Calculated properties

Within hybrid DFT (HSE06), Ni2AuCd (P4/mmm) (+1% uniaxial strain along [100]) is found to have a minimum optical phonon frequency ω_min at the Γ point (imaginary modes negative) of 71.55 1/cm.